compound  space group  system  theory  calculated Eg^dir [eV]
ordered SnSe1.5Te0.5  Pm  2D sheet, 1-layer  mBEEF  0.429
(001) AtTl surface  Fm-3m  10.5-Å-thick slab  HSE06  2.579
In3Ga2Sb5  I-4m2  (100) surface, 9.0 Å film  optPBE-vdW  0.424
K2PbSn2Se4  C2/m  (010) surface, 8.3 Å film  HISS+SOC  2.085
MgSe4Te2Zn5  P31m  -  r²SCAN  1.865
(010) Cd2MgSe3 surface  Imm2  12.8-Å-thick slab  HSE06  2.522
HgTlCl  -  (100) film, about 9 Å thick (on the ordered crystal's own axes)  HISS  2.188
(110) CdNaS3Sb surface  C2/c  8.5-Å-thick slab  HISS  1.394
(100) AgBiCl6Rb2 surface  I4/m  3.7-Å-thick slab  HSE06  1.104
ordered MoS0.5Se1.5  Pmc21  2D sheet, 2L  HSE06+D3  1.789
Pd3S8V2  P-3m1  2D sheet, 1-layer  GW (G0W0 from r²SCAN)  3.567
CFLaN2  -  slab cut parallel to the (110) plane, ~13 Å thick, indexed on the ordered crystal's axes, outermost F replaced by H  HSE06  4.064